## orthorhombic VTi<sub>3</sub>O<sub>8</sub> (Cmmm, No. 65), +1.2% biaxial strain in the (001) plane
DFT-PBEsol results
maximum first-shell V–neighbour separation r<sub>max</sub>: 1.966 Å
ε<sub>⊥</sub> (normal to the (001) plane): -0.757 %

## monoclinic SnVS<sub>4</sub> (C2/m, No. 12), +0.8% uniaxial strain along [001]
PBE+D3(BJ) results
maximum first-shell V–neighbour separation r<sub>max</sub>: 2.398 Å
avg. transverse strain ε<sub>T</sub>: -0.309 %

## monoclinic TaNb<sub>2</sub>VO<sub>8</sub> (P2/m, No. 10), -1% uniaxial strain along [100]
DFT-PBE results
maximum first-shell V–neighbour separation r<sub>max</sub>: 2.033 Å
avg. transverse strain ε<sub>T</sub>: 0.884 %

## TaVF (Cm), +2% biaxial strain in the (001) plane
DFT (LDA) results
maximum first-shell V–neighbour separation r<sub>max</sub>: 2.190 Å
ε<sub>⊥</sub> (normal to the (001) plane): -1.435 %

## orthorhombic VWO<sub>4</sub> (Cmmm, No. 65)
DFT (LDA) results
maximum first-shell V–neighbour separation r<sub>max</sub>: 1.920 Å

## orthorhombic VInSr<sub>2</sub>S<sub>6</sub> (Pmm2, No. 25), at 4 GPa
DFT-PBEsol results
maximum first-shell V–neighbour separation r<sub>max</sub>: 2.363 Å
volumetric change: -7.212 %

## orthorhombic VCoO<sub>4</sub> (Cmmm, No. 65), -0.5% biaxial strain in the (010) plane
DFT-PBEsol results
maximum first-shell V–neighbour separation r<sub>max</sub>: 1.877 Å
ε<sub>⊥</sub> (normal to the (010) plane): 0.213 %

## orthorhombic Mo<sub>2</sub>VSi<sub>6</sub> (Fmmm, No. 69), -1.5% biaxial strain in the (100) plane
DFT-PBE results
maximum first-shell V–neighbour separation r<sub>max</sub>: 2.615 Å
ε<sub>⊥</sub> (normal to the (100) plane): 0.498 %